Simulation summary

hybrid DFT (HSE06) run on alpha-Pt2Si, +1% strain applied along the [110] axis finished: density of states N(E) averaged over approximately EF ± 0.2 eV = 0.211 states/eV per atom, average band velocity magnitude at EF = 12.26 10⁵ m/s, total energy per atom referenced to zero strain = 1.839 meV atom⁻¹, σ (uniaxial, tension positive) = 3.865 GPa
r2SCAN+rVV10 run on tetragonal intermetallic Au2Ag2Ga in P4/mbm, No. 127, -1% strain applied along the [110] axis finished: density of states N(E) averaged over approximately EF ± 0.2 eV = 0.301 states/eV per atom
hybrid DFT (HSE06) run on orthorhombic intermetallic Co3AlCu2 in Amm2, No. 38 finished: density of states N(E) averaged over approximately EF ± 0.2 eV = 0.343 states/eV per atom, degree of spin polarisation around EF = -27.12 %, largest single-site spin moment (m_max) = 1.927 μB
vdW-DF-cx run on tetragonal intermetallic FeCo2Pt in P4/mmm, No. 123 finished: density of states N(E) averaged over approximately EF ± 0.2 eV = 1.045 states/eV per atom, average band velocity magnitude at EF = 3.148 10⁵ m/s, degree of spin polarisation around EF = -43.09 %, largest single-site spin moment (m_max) = 2.703 μB
DFT (PBEsol) run on rhombohedral scandium tin nitride Sc3Sn2N4 in R-3m, No. 166 finished: density of states N(E) averaged over approximately EF ± 0.2 eV = 0.291 states/eV per atom
DFT (PBEsol) run on CaTaO2 in C2/m (remark: doubtful: it relaxed to a cell whose proportions differ from the given one's by over 8%) finished: density of states N(E) averaged over approximately EF ± 0.2 eV = 0.269 states/eV per atom, average band velocity magnitude at EF = 6.432 10⁵ m/s
TM run on trigonal intermetallic Rh4NiCu in P3m1, No. 156 finished: density of states N(E) averaged over approximately EF ± 0.2 eV = 1.406 states/eV per atom, degree of spin polarisation around EF = -7.89 %, largest single-site spin moment (m_max) = 0.840 μB
DFT (r2SCAN) run on tetragonal ZrNbFe2Ir2Ga2 in P-4m2, No. 115 finished: density of states N(E) averaged over approximately EF ± 0.2 eV = 0.302 states/eV per atom, degree of spin polarisation around EF = 72.56 %, largest single-site spin moment (m_max) = 0.880 μB
r2SCAN+SOC run on hexagonal Nb2SiC in P63/mmc, No. 194, lattice parameters set to Nb2AlC values finished: density of states N(E) averaged over approximately EF ± 0.2 eV = 0.540 states/eV per atom
DFT (r2SCAN) run on tetragonal intermetallic Zr2TaCu3 in P4/mmm, No. 123 (remark: doubtful: the cells may be in different spin or electronic states, so their differences needn't come from the stated change) finished: density of states N(E) averaged over approximately EF ± 0.2 eV = 1.015 states/eV per atom
DFT (PBEsol) run on monoclinic Ge3Si2C in Cm, No. 8, (001) biaxial strain, ε∥ = +2%, ε⊥ = 0 finished: density of states N(E) averaged over approximately EF ± 0.2 eV = 0.090 states/eV per atom, total energy per atom referenced to zero strain = 9.769 meV atom⁻¹, average in-plane normal stress (+ tensile, − compressive) = 4.457 GPa
DFT (r2SCAN) run on trigonal intermetallic NbNi2Rh3Al2 in P3m1, No. 156 finished: density of states N(E) averaged over approximately EF ± 0.2 eV = 0.641 states/eV per atom
DFT-LDA run on tetragonal intermetallic Ti7Ni in I4/mmm, No. 139 finished: density of states N(E) averaged over approximately EF ± 0.2 eV = 1.688 states/eV per atom
r2SCAN+rVV10 run on monoclinic intermetallic PdAg2Sn4 in C2/m, No. 12 finished: density of states N(E) averaged over approximately EF ± 0.2 eV = 0.338 states/eV per atom
DFT (r2SCAN) run on hexagonal nickel cobalt germanide NiCoGe in P63/mmc, No. 194 finished: density of states N(E) averaged over approximately EF ± 0.2 eV = 0.762 states/eV per atom
DFT (PBEsol) run on tetragonal niobium silicide Nb3Si2 in P4/mbm, No. 127 finished: density of states N(E) averaged over approximately EF ± 0.2 eV = 0.698 states/eV per atom
DFT-LDA run on monoclinic Sb3Te2S2 in C2/m, No. 12 finished: density of states N(E) averaged over approximately EF ± 0.2 eV = 0.426 states/eV per atom
DFT (r2SCAN) run on orthorhombic intermetallic Cu2Pd2In3Sn in Pmm2, No. 25 finished: density of states N(E) averaged over approximately EF ± 0.2 eV = 0.345 states/eV per atom
BEEF-vdW run on orthorhombic intermetallic Sr4AgCu3 in Pmm2, No. 25, under uniaxial strain of +1% in the [100] direction, other dimensions fixed finished: density of states N(E) averaged over approximately EF ± 0.2 eV = 0.574 states/eV per atom
r2SCAN-L run on hexagonal intermetallic PtCu6In in P-6m2, No. 187 finished: density of states N(E) averaged over approximately EF ± 0.2 eV = 0.340 states/eV per atom
AM05 run on orthorhombic intermetallic Fe3Co3Ni2 in Immm, No. 71 finished: density of states N(E) averaged over approximately EF ± 0.2 eV = 0.706 states/eV per atom, degree of spin polarisation around EF = -55.69 %, largest single-site spin moment (m_max) = 2.691 μB
hybrid DFT (HSE06) run on tetragonal palladium nickel germanide PdNi3Ge2 in P4mm, No. 99 finished: density of states N(E) averaged over approximately EF ± 0.2 eV = 0.121 states/eV per atom
MS2 run on CaZn in Cmcm finished: density of states N(E) averaged over approximately EF ± 0.2 eV = 0.756 states/eV per atom
OFR2 run on hexagonal iron telluride FeTe in P63/mmc, No. 194 finished: density of states N(E) averaged over approximately EF ± 0.2 eV = 0.882 states/eV per atom, average band velocity magnitude at EF = 2.832 10⁵ m/s, degree of spin polarisation around EF = -28.64 %, largest single-site spin moment (m_max) = 1.918 μB [experiment: FeTe (P4/nmm): ordered moment = 2.3 μB (for Fe, approximate)]
DFT-LDA run on tetragonal intermetallic Mn2CoAl3 in P4/mmm, No. 123, ε_biax = +3% in the (001) plane finished: density of states N(E) averaged over approximately EF ± 0.2 eV = 0.810 states/eV per atom, degree of spin polarisation around EF = -71.77 %, largest single-site spin moment (m_max) = 1.681 μB, E_MAE (easy axis > 0) = 0.064 meV atom⁻¹, E_MCA/V (easy axis positive) = 0.866 MJ/m³, orbital contribution to the magnetic moment of the most magnetic element = 0.057 μB
WC run on tetragonal intermetallic AgCrRh2 in P4/mmm, No. 123 finished: density of states N(E) averaged over approximately EF ± 0.2 eV = 1.036 states/eV per atom, average band velocity magnitude at EF = 4.009 10⁵ m/s
DFT-LDA run on ZrAl3-type Pd3In in I4/mmm, -1% biaxial strain in the (001) plane (remark: doubtful: the average over energy may be far from the value at the Fermi level itself, and can even change the other way) finished: density of states N(E) averaged over approximately EF ± 0.2 eV = 0.437 states/eV per atom
SCAN run on cubic Sr3SiO in Pm-3m, No. 221, lattice parameters set to Ca3SiO values finished: density of states N(E) averaged over approximately EF ± 0.2 eV = 0.030 states/eV per atom
rVV10 run on tetragonal intermetallic CrPd2Ag in P4/mmm, No. 123, at 4 gigapascals finished: density of states N(E) averaged over approximately EF ± 0.2 eV = 0.782 states/eV per atom, average band velocity magnitude at EF = 3.291 10⁵ m/s, degree of spin polarisation around EF = 69.59 %, largest single-site spin moment (m_max) = 3.321 μB, E_MAE (easy axis > 0) = 0.018 meV atom⁻¹, E_MCA/V (easy axis positive) = 0.182 MJ/m³
DFT-LDA run on rhombohedral intermetallic Ti2Ta5 in R-3m, No. 166, lattice parameters set to Ti2Mo5 values finished: density of states N(E) averaged over approximately EF ± 0.2 eV = 1.497 states/eV per atom
DFT (PBEsol) run on monoclinic calcium vanadium nitride Ca2V2N3 in C2/m, No. 12, lattice parameters set to Ca2Fe2N3 values finished: density of states N(E) averaged over approximately EF ± 0.2 eV = 0.332 states/eV per atom
MGGAC run on rhombohedral magnesium hafnium nitride MgHf2N in R3m, No. 160 finished: density of states N(E) averaged over approximately EF ± 0.2 eV = 0.462 states/eV per atom, average band velocity magnitude at EF = 3.930 10⁵ m/s